Computed values

At the DFT-PBEsol level, Cs2AgAuBr5Cl (No. 42) shows a conduction-band effective mass of 0.24 m0.
According to rVV10, ordered Mg0.5Zn0.5Sn2O3 (No. 8) has a conduction-band effective mass of 0.59 m0.
At the DFT-PBEsol level, ordered Cd0.8Zn0.2Te (No. 82) shows a conduction-band effective mass of 0.06 m0.
According to DFT (r2SCAN), BaCaCdAsBi (No. 36) has a conduction-band effective mass of 0.12 m0.